DFT results

compound  system  functional  remark  long-range migration barrier from the lowest-energy site, charge state +1 [eV]
H_i in a-In-Ga-Zn-O (In:Ga:Zn = 1:1:4)  number of atoms: 156, sample index: 2  r2SCAN  a learned potential made the glass; the activation energy is too high, to judge by measurements  1.16
interstitial H in amorphous In2O3 (in cells of 150 atoms)  number of atoms: 150, sample index: 6  DD-PBE0  a learned potential made the glass; the activation energy is too high, to judge by measurements on In-Ga-Zn oxides  1.53
H_i defect in amorphous In-Ga-Sn-Zn oxide (In:Ga:Sn:Zn = 2:1:1:2)  number of atoms: 145, sample index: 6  HSE06 (relaxed in HSE06)  a learned potential made the glass; the activation energy is too high, to judge by measurements on In-Ga-Zn oxides  1.66
H at an interstitial site in low-density amorphous InGaZnO4, ρ = 5.53 g cm⁻³  number of atoms: 168, sample index: 4  HISS  a learned potential made the glass; the activation energy is too high, to judge by measurements; corrected for the glass's own relaxation  1.65
H_i in a-In-Ga-Mg-O (In:Ga:Mg = 1:1:1)  number of atoms: 154, sample index: 1  HSE06  a learned potential made the glass; the activation energy is too high, to judge by measurements on In-Ga-Zn oxides; corrected for the glass's own relaxation  1.54
interstitial H in amorphous In-Al-Zn oxide (In:Al:Zn = 3:1:2)  154-atom sample no. 4  HSE06 (relaxed in HSE06)  a learned potential made the glass; the activation energy is too high, to judge by measurements on In-Ga-Zn oxides  1.43
H_i in a-In-Si-Zn-O (In:Si:Zn = 3:1:2)  number of atoms: 145, sample index: 4  r2SCAN  a learned potential made the glass; the activation energy is too high, to judge by measurements on In-Ga-Zn oxides  1.17
H_i in a-In-Ga-Zn-O (In:Ga:Zn = 1:4:1)  number of atoms: 174, sample index: 6  HSE06 (relaxed in HSE06)  a learned potential made the glass; the activation energy is too high, to judge by measurements  1.37